GaP(110) slab, otherwise clean, reaction Ga(C2H5)2* → GaC2H5* + H* + C2H4(g) (β-hydride elimination; the group's β H atom goes to a surface Ga atom that is three or more bonds from its site) at two bonded surface atoms (Ga-H and P-Ga(C2H5)2), in-plane supercell area of 1.25 nm² by r2SCAN+rVV10 → change in the cell's outward dipole (at the transition state, from the surface before the step) 0.21 e Å, Hirshfeld charge of the reacting H atom (at the transition state) -0.07 e, change in the cell's outward dipole (after the step, with any gaseous product gone, from the surface before the step) -0.03 e Å
α-cristobalite SiO<sub>2</sub>(101) slab with 4.9 single Si–OH groups per square nanometer of surface, reaction O-Si(SiCl3)Cl2* + H2O2 → O-Si(SiCl3)Cl(OOH)* + HCl (co-reactant's ligand exchange; following O-H* + Si2Cl6 → O-Si(SiCl3)Cl2* + HCl; the grafted Si is bonded to one O of the surface; SiCl3 = trichlorosilyl), in-plane supercell area of 1.63 nm² by r2SCAN+rVV10 → change in the cell's outward dipole (after the step, with any gaseous product gone, from the surface before the step) -0.26 e Å
H-terminated 4H-SiC(11-20), neutral O atom on C's site, in-plane supercell area of 1.07 nm² by r2SCAN+rVV10 (remark: includes a rearrangement of the surface) → change in the cell's outward dipole (with O in the top atomic layer, from the slab with O in the fifth atomic layer) 0.16 e Å, change in the cell's outward dipole (with O in the second atomic layer, from the slab with O in the fifth atomic layer) 0.05 e Å, change in the cell's outward dipole (with O in the fourth atomic layer, from the slab with O in the fifth atomic layer) -0.07 e Å
Ge(110):F (1 F per top Ge), etch step (*Ge)(*GeF)GeF2 + HF(g) → (*Ge)GeF3 + *GeHF (HF breaking the Ge-Ge chain bond; once the site has reacted with 1 F2), simulation cell of 1.36 nm² by r2SCAN+rVV10 → change in the cell's outward dipole (at the transition state, from the surface before the step) 0.24 e Å, Hirshfeld charge of the reacting F atom (at the transition state) -0.06 e, Hirshfeld charge of the reacting H atom (at the transition state) 0.12 e, change in the cell's outward dipole (with the products adsorbed, from the surface before the step) 0.11 e Å
β-Si<sub>3</sub>N<sub>4</sub>(0001) surface with 6.0 Cl atoms and 6.0 NH groups per nm², etch step (*N)SiCl3 + Cl2(g) → *NCl + SiCl4(g) (Cl2 breaking the last Si-N back bond; once the site has reacted with 2 HCl), simulation cell of 1.50 nm² by r2SCAN+rVV10 (remark: includes the strain of a crowded layer) → change in the cell's outward dipole (at the transition state, from the surface before the step) -0.10 e Å, change in the cell's outward dipole (after the step, with any gaseous product gone, from the surface before the step) 0.13 e Å
otherwise H-covered Si(001)-2×1, reaction SnH3* + H* → SnH2* + H2(g) (elimination from an adsorbed fragment; the group's H leaves with the other site's H) at the two atoms of one dimer (Si-SnH3 and Si-H), 2.36 nm² cell by r2SCAN+rVV10 (remark: the path's product lies well above the lowest) → change in the cell's outward dipole (after the step, with any gaseous product gone, from the surface before the step) 0.02 e Å
AlN(10-10) slab, otherwise clean, reaction OH* → O* + H* (decomposition of an adsorbed fragment; the group's H moves to a surface N atom that is three or more bonds from its site, and its O atom bonds to a surface Al atom that is two bonds from its site) at two bonded surface atoms (Al-OH and N-H), in-plane supercell area of 1.23 nm² by r2SCAN+rVV10 → change in the cell's outward dipole (with the products adsorbed, from the surface before the step) 0.03 e Å
Si0.5Ge0.5(100)-(2×1), with one H on each dimer atom, etch step (*Si)GeH3 → *SiH + GeH2(g) (GeH2 leaving; once the site has reacted with 2 H2), at the Ge that starts bonded to H at 1.53, H at 1.53, H at 1.54 and Si at 2.40 Å, whose 1.53 Å bond breaks, whose 2.40 Å bond breaks, 1.22 nm² cell by r2SCAN+rVV10 (remark: may include the relief of strain in an etched pit; one random arrangement of the alloy) → change in the cell's outward dipole (after the step, with any gaseous product gone, from the surface before the step) 0.03 e Å
H/4H-SiC(000-1) at a coverage of one H on every surface C site, etch step (*Si)2CH2 + H(g) → (*Si)CH3 + *Si• (H• breaking the C-Si back bond, from the C side; once the site has reacted with 1 H2), simulation cell of 0.98 nm² by r2SCAN+rVV10 (remark: on the hexagonally stacked one of this polytype's two terraces) → change in the cell's outward dipole (with the products adsorbed, from the surface before the step) -0.05 e Å
(10-10) face of GaN with no preadsorbed species, etch step (*N)2(*NH)GaBr → the surface without it + GaBr(g) (GaBr leaving; once the site has reacted with 1 HBr), simulation cell of 0.99 nm² by r2SCAN+rVV10 → change in the cell's outward dipole (after the step, with any gaseous product gone, from the surface before the step) 0.44 e Å
OH-terminated amorphous Ta<sub>2</sub>O<sub>5</sub> (4.7 OH nm⁻²), reaction O-AlMe2* + H2O → O-AlMe(OH)* + CH4 (co-reactant's ligand exchange; following O-H* + AlMe3 → O-AlMe2* + CH4; the grafted Al is bonded to one O and one OH of the surface), in-plane supercell area of 1.27 nm² by r2SCAN+rVV10 (remark: one patch of a glass that a learned potential made) → change in the cell's outward dipole (after the step, with any gaseous product gone, from the surface before the step) 0.27 e Å
bare In0.5Ga0.5As(110), etch step *GaBr + HBr(g) → *GaBr-Br + H (on 1 As), where Br is shared with Ga (HBr splitting its H-Br bond; once the site has reacted with 1 HBr), 1.46 nm² cell by r2SCAN+rVV10 (remark: the alloy is an ordered stand-in; the molecule first splits at other atoms; the saddle covers only a later part of the step) → change in the cell's outward dipole (at the transition state, from the surface before the step) -0.04 e Å
clean AlAs(110), reaction Sb(CH3)3(g) → Sb(CH3)2* + CH3* (dissociative adsorption; Sb(CH3)2 goes to the As atom and CH3 to the Al atom) at two bonded surface atoms (bare Al and bare As), 1.36 nm² cell by r2SCAN+rVV10 → change in the cell's outward dipole (at the transition state, from the surface before the step) 0.64 e Å, change in the cell's outward dipole (with the products adsorbed, from the surface before the step) 0.47 e Å